First-principles data

Crystal & Case & Functional & Remark & Result \\
\hline
SiF$_4$ on the (211) surface of iridium & - & rev-vdW-DF2 & this method missed its lab check & adsorption energy (negative if bound) -0.24 eV; formation energy (against HF(g), SiH4(g) and H2(g)) -5.39 eV \\
N$_2$ on the (0001) surface of ruthenium & - & rev-vdW-DF2 & this method missed its lab check & adsorption energy (negative if bound) -0.74 eV; formation energy (against NH3(g) and H2(g)) 0.95 eV \\
MoOF$_4$ on the (110) surface of molybdenum & - & optB88-vdW//rev-vdW-DF2 & the same calculation in rev-vdW-DF2 missed its lab check & adsorption energy (negative if bound) -3.70 eV; formation energy (against Mo(s), HF(g), H2O(g) and H2(g)) -5.35 eV \\
NiCp2 adsorbed on Ni/Si-terminated NiSi(111) precovered with 2.6 Si per nm² & surface cell area 1.54 nm² & optB88-vdW//rev-vdW-DF2 & the same calculation in rev-vdW-DF2 missed its lab check on clean surfaces & adsorption energy (negative if bound) -1.61 eV; change in adsorption energy from the clean surface (positive if weaker) 0.30 eV \\